DFT results

compound & space group & system & functional & result \\
\hline
Ca3TeS2 & P-3m1 & - & r2SCAN+rVV10 & average on-site harmonic force constant for calcium 81 N/m; average on-site harmonic force constant for tellurium 97 N/m; average on-site harmonic force constant for sulfur 83 N/m \\
SrCo2(PO4)2 & P-1 & - & r2SCAN+U and HSE06 & highest longitudinal-optic (LO) polar mode frequency 1186 cm⁻¹ \\
SrCa4S5 & C2/m & T = 300 K & r2SCAN & lattice thermal conductivity along the a axis within a single 100 nm grain 5.4 W/(m·K); κ_L ∥ b (within one 100 nm grain) 7.3 W/(m·K); κ_L along c in a single 100 nm grain 5.0 W/(m·K) \\
CaNiIn2 & Cmcm & - & r2SCAN & vib. free energy (50 K) 23 meV atom⁻¹; vib. free energy (100 K) 18 meV atom⁻¹; vib. free energy (200 K) -5 meV atom⁻¹; vib. free energy (298 K) -40 meV atom⁻¹; vib. free energy (600 K) -191 meV atom⁻¹; vib. free energy (1000 K) -451 meV atom⁻¹ \\
BaYInO4 & P21/c & T = 600 K & r2SCAN & phononic part of the thermal conductivity for heat flow along the crystallographic a axis 2.0 W/(m·K); lattice thermal conductivity κ_l in the b direction 2.0 W/(m·K); κ_ph ∥ c 2.0 W/(m·K) \\
Sr(OH)2 & Pnma & - & r2SCAN & electron Fröhlich coupling constant 2.96; polaronic binding energy of a conduction electron 169 meV; m*_pol (electron) 0.87 m_0; Fröhlich polaron coupling constant for holes 9.19; mean energy of the longitudinal polar phonons 55 meV \\
Y4C7 & P21/c & - & HSE06 + spin-orbit coupling & electrical conductivity per relaxation time σ/τ of the undoped material in its most conductive direction at 600 K 8.5e-05 ×10¹⁸ per Ω m s; electrical conductivity per relaxation time σ/τ of the undoped material in its most conductive direction at 900 K 0.0080 ×10¹⁸ per Ω m s; relaxation-time-normalized conductivity at 600 K (undoped, second-highest principal value) 6.6e-05 ×10¹⁸ per Ω m s; relaxation-time-normalized conductivity at 900 K (undoped, second-highest principal value) 0.0053 ×10¹⁸ per Ω m s; relaxation-time-normalized conductivity at 600 K (undoped, third-highest principal value) 5.6e-05 ×10¹⁸ per Ω m s; relaxation-time-normalized conductivity at 900 K (undoped, third-highest principal value) 0.0046 ×10¹⁸ per Ω m s \\
Sb2F7 & P21/m & - & r2SCAN+rVV10 & centroid of the Sb-projected phonon DOS 173 cm⁻¹; centroid of the F-projected phonon DOS 290 cm⁻¹ \\
Ga(IO3)3 & P63 & n-type conduction & HSE06 + spin-orbit coupling & highest power factor normalised by the relaxation time at 300 K 9.2 ×10¹⁰ W/(m K² s); highest power factor normalised by the relaxation time at 600 K 11 ×10¹⁰ W/(m K² s); highest power factor normalised by the relaxation time at 900 K 12 ×10¹⁰ W/(m K² s) \\
Mg3ZnSe4 & P-43m & - & r2SCAN+rVV10 & ω_max 343 cm⁻¹; maximum longitudinal phonon frequency at the Gamma point 343 cm⁻¹; average phonon wavenumber 184 cm⁻¹; T_D derived from the average phonon frequency 352 K; maximum phonon gap width Δω_max 63 cm⁻¹; zero-point energy 34.2 meV atom⁻¹ \\
SiO2 & C222 & - & r2SCAN & highest linear electro-optical (Pockels) coefficient 0.05 pm/V; largest product of the cubed refractive index and the Pockels coefficient 0.13 pm/V; maximum electro-optic figure of merit n³r/ε (ε along the field) 0.04 pm/V \\
brownmillerite Ba2In2O5 & - & T = 600 K & r2SCAN & frequency at 50% cumulative lattice thermal conductivity 42 cm⁻¹; frequency at 90% cumulative lattice thermal conductivity 197 cm⁻¹ \\